DFT results

HSE06 run on Al2VAsO8 (F-43m) (remark: doubtful: two programs disagree under PBEsol) finished: theoretical band gap = 4.81 eV